HfB2(11-20)/WO3(001) interface by r2SCAN+rVV10 (remark: this method failed a lab check: work of separation) => work of separation 2.36 J/m²
interface of ZnS0.375Se0.625 with In0.0625Al0.9375As (substrate: GaAs(110)) by HSE06 with spin–orbit coupling (remark: this method failed a lab check: barrier for electrons) => electron barrier from the first layer into the second 0.233 eV
GaN(10-10) with a MgIr2 overlayer by r2SCAN with HSE06 band edges (remark: this method failed its lab check) => electron barrier 1.50 eV, hole barrier 1.65 eV
Fm-3m MgSe(100) on P43212 SiO2(101) by r2SCAN+rVV10 => shortest distance across 1.85 Å
Ti(0001) coating on ZnF2(100) by r2SCAN+rVV10 with HSE06 band edges (remark: the interface didn't stay intact) => electron barrier 1.20 eV
ScPt(110) on Ag2SiO3(010) by r2SCAN+rVV10 with HSE06 band edges (remark: this method failed a lab check: a barrier's change between two metals on one substrate) => electron barrier 0.37 eV, hole barrier 1.65 eV
C2/m CoGe(100) on I-42d CuBSe2(110) by r2SCAN+rVV10 with HSE06 band edges (remark: this method failed a lab check: a barrier's change between two metals on one substrate) => electron barrier 1.23 eV, hole barrier 1.11 eV
P63/mmc Ti(0001) on F-43m CdSe(110) by r2SCAN+rVV10 => shortest distance across 2.49 Å, interface dipole 0.35 eV
BaCu2O2(100)/MgPSe3(0001) interface by r2SCAN+rVV10 => work of separation 0.49 J/m², shortest distance across 2.32 Å, interface dipole -1.74 eV
SrTl(100)/AlN(10-10) interface by r2SCAN+rVV10 => shortest distance across 2.37 Å, interface dipole -0.06 eV
WP2(010) on YOF(0001) by r2SCAN+rVV10 with HSE06 band edges (remark: this method failed a lab check: a barrier's change between two metals on one substrate) => electron barrier 4.19 eV, hole barrier 2.47 eV
MnTe(0001)/Ba2ZrS4(110) junction by r2SCAN+rVV10 with HSE06 band edges => valence offset (film less substrate) 1.70 eV, conduction offset (film less substrate) 1.40 eV
TiSi(001) on BaZnOS(010) by r2SCAN+rVV10 with HSE06 band edges (remark: this method failed a lab check: a barrier's change between two metals on one substrate) => electron barrier 0.67 eV, hole barrier 2.70 eV
Si(110) with a HfB2 overlayer by r²SCAN => interface energy 1.73 J/m²
amorphous SiO2 in contact with InP(100) by r2SCAN with dielectric-dependent hybrid r2SCAN band edges (remark: a learned potential made the glass; not checked against measurements) => hole barrier 4.29 eV, photoemission threshold 5.37 eV
4H-SiC(0001) with a SrVO3 overlayer by r2SCAN with HSE06 band edges (remark: this method failed its lab check) => electron barrier 0.46 eV, hole barrier 2.67 eV